Compound, System, Theory, Remark, Rising-edge energy at 0.25 Mb in the O K-edge absorption spectrum [eV], Centroid energy of the O K-edge absorption spectrum between 528 and 548 eV [eV], Photon energy hν of the single maximum in the O K-edge photoabsorption cross-section [eV]
non-crystalline InGaZnO4, "O atom (neighbours Ga at 1.91 Å (which has 4 O), Zn at 1.93 Å (4 O), Zn at 2.13 Å (4 O), In at 2.18 Å (3 O); 2.52 Å from the defect) at an O vacancy (charge 0; the missing O was bonded to 3 In and 1 Zn; nearest metals In at 1.3 Å, In at 2.1 Å, Zn at 2.2 Å, In at 2.9 Å and Ga at 3.0 Å), broadening width 1 eV, energies corrected to reproduce the experimental peak in ZnO", r²SCAN with half a core hole, such values missed their lab check; a learned potential made the glass, 531.70, 538.70, 537.8